Computed values

Formula & Symmetry & System & Theory & Remark & Result \\
\hline
NTa2 & P-31m & - & the bands' velocities (r²SCAN, with PBEsol's spin-orbit correction) & - & r2SCAN plasma frequency 3.88 eV \\
AgHg5La & P4/mmm & - & DFT (r2SCAN) & - & net magnetization 0.00 μB/atom \\
Zr4In2N & I41/amd & - & DFT (r2SCAN) & - & bulk modulus B 123 GPa \\
Cu4HoNi & P-6m2 & - & DFT (r2SCAN) & - & formation energy -0.24 eV atom⁻¹ \\
NOS2Y3 & C2/m & - & DFT (r2SCAN) & - & volume per atom 19.4 Å3/atom \\
InS3Sc & R3m & - & optB86b-vdW & - & ρ 3.66 g/cm³; energy relative to competing phases 44 meV atom⁻¹ \\
Ga3Ni12Sn & P4/mmm & - & DFT (r2SCAN) & the magnetic order is undecided & net magnetization 0.20 μB/atom \\
MgZnSe2 & P-4m2 & - & G₀W₀@r²SCAN & - & calculated minimum direct gap minus fundamental gap from G0W0, excluding exciton binding 0.00 eV \\
w-AlN & - & - & G₀W₀@r²SCAN, with spin-orbit coupling where it matters, at 300 K & - & G0W0 hole density-of-states effective mass 1.70 m0 \\
F7V2 & C2/c & - & r²SCAN+U & - & net magnetization 0.00 μB/atom \\
V3Ni & Pm-3n & (210) surface & DFT (r2SCAN) & - & work function 4.24 eV \\
La2ZnSnBi3 & P-4m2 & - & r²SCAN+rVV10 & - & formation energy -0.72 eV atom⁻¹ \\
Ga4Sb2SnTe & I-42m & - & Boltzmann equation in r²SCAN & - & ratio of coherence conductivity κ_c to total lattice thermal conductivity κ_L at 300 K (BTE with the r2SCAN functional) 0.89 %; κ_ph anisotropy ratio (max/min, 300 K, r2SCAN-BTE) 1.13; lowest principal lattice thermal conductivity at 300 K from the phonon Boltzmann equation with r2SCAN force constants 12.49 W/(m K); mean ratio of phonon line width to phonon frequency at 300 K (DFT-BTE, r2SCAN) 0.71 %; isotropic average of the lattice thermal conductivity at 300 K at the r2SCAN level 13.5 W/(m K) \\
Cd5OS4 & I-4m2 & - & Boltzmann equation in r²SCAN & - & ratio of coherence conductivity κ_c to total lattice thermal conductivity κ_L at 300 K (BTE with the r2SCAN functional) 2.04 %; κ_ph anisotropy (most conductive over least conductive direction) at T = 300 K in r2SCAN 1.54; smallest principal value of the lattice thermal conductivity tensor at 300 K calculated with the r²SCAN functional 4.33 W/(m K); mean fractional phonon linewidth ⟨Γ/ω⟩ at T = 300 K from r²SCAN 1.3 %; direction-averaged lattice contribution to the thermal conductivity at 300 K from Boltzmann transport theory at the r2SCAN level 5.89 W/(m K) \\
HfLi2P2 & P-3m1 & - & r²SCAN+rVV10 & - & mean free path above which phonons carry half of the heat at 300 K (Boltzmann transport, r²SCAN) 53.1 nm; r2SCAN BTE 4ph share of heat-carrying phonon scattering at T = 300 K 4.5 % \\
Ag4Mg3 & I4/mmm & - & phonons alone in r²SCAN, at 300 K & - & electronic mean free path ℓ at T = 300 K from r²SCAN, with any spin–orbit coupling correction included 22.0 nm; phonon-limited electrical resistivity at 300 K (r2SCAN, including any spin-orbit correction) 4.65 μΩ cm \\
Ga5Ge & Cmmm & - & DFT (r2SCAN) & - & volume per atom 18.2 Å3/atom \\
C2MgO4 & P2_1/c & - & Boltzmann equation in r²SCAN & - & ratio of coherence conductivity κ_c to total lattice thermal conductivity κ_L at 300 K (BTE with the r2SCAN functional) 5.04 %; κ_ph anisotropy ratio (max/min, 300 K, r2SCAN-BTE) 2.29; lowest principal lattice thermal conductivity at 300 K from the phonon Boltzmann equation with r2SCAN force constants 4.81 W/(m K); mean ratio of phonon line width to phonon frequency at 300 K (DFT-BTE, r2SCAN) 1.76 %; isotropic average of the lattice thermal conductivity at 300 K at the r2SCAN level 7.04 W/(m K) \\
BiS3Sc & Pnma & - & HSE06 with spin-orbit coupling & - & Rashba character of the spin texture around the conduction band minimum in HSE06 0.00 %; valley splitting Δ_v of the valence band edge at the HSE06 level 0.000 meV; offset of the smallest direct gap above the band gap from the HSE06 hybrid functional with spin-orbit interaction 0.20 eV \\
Ge3SnTe4 & R3m & (10-14) surface plane & r²SCAN+rVV10 & - & surface energy 0.35 J/m^2 \\
O7WY3 & Cmcm & - & r²SCAN+U+rVV10 & - & shear modulus μ 78 GPa; E 205 GPa \\
MgB4 & Pnma & (100) surface & DFT (r2SCAN) & - & surface energy 1.90 J/m^2 \\
Ag4Mo5O17 & P-1 & temperature: 100 & Boltzmann equation in r²SCAN & - & mean ratio of phonon line width to phonon frequency at 100 K (DFT-BTE, r2SCAN) 2.64 %; ratio of coherence conductivity κ_c to total lattice thermal conductivity κ_L at 100 K (BTE with the r2SCAN functional) 28.24 % \\
Cu2SnTe4Tl2 & Ibam & (101) surface plane & r²SCAN+rVV10 & - & work function 4.91 eV \\
AlInS3 & P6_1 & - & r²SCAN+rVV10 & - & shear modulus μ 20 GPa; E 50 GPa \\
Co5Fe3 & P4/mmm & - & DFT (r2SCAN) & - & calculated band gap E_g 0.00 eV \\
InMn2Ti3 & P4/mmm & - & DFT (r2SCAN) & - & ρ 6.79 g/cm³; energy relative to competing phases 46 meV atom⁻¹; E_coh 3.99 eV atom⁻¹; total DOS at the Fermi energy 0.40 per eV per atom \\
CN3Ti4 & I4/mmm & - & DFT (r2SCAN) & - & shear modulus μ 210 GPa; E 507 GPa \\
O2Ti3 & R-3c & (10-11) surface plane & DFT (r2SCAN) & - & work function 2.87 eV \\
Sc3Ni2Zn9 & Immm & (011) surface, no spin & DFT (r2SCAN) & - & work function 4.14 eV \\
AgSc2Tl & Fm-3m & - & r²SCAN+rVV10 & - & volume per atom 21.1 Å3/atom \\
Mg3S2Se & Cc & - & Boltzmann equation in the hybrid HSE06 & - & lattice thermal conductivity anisotropy ratio κ_max/κ_min at 300 K (BTE, HSE06) 1.22; LTC in the most thermally resistive direction at 300 K from the phonon Boltzmann equation at the HSE06 level 11.68 W/(m K); average frequency-normalised phonon broadening at 300 K at the HSE06 level 0.7 %; orientationally averaged κ_ph at T = 300 K from the BTE with HSE06 force constants 12.98 W/(m K) \\